First-principles data

[PBEsol] ordered ScHf₂.₅Zr₀.₅N in Amm2, no. 38: ΔE_mix vs. Cmcm ScZr₃N and Cmcm ScHf₃N = -7.568 meV/atom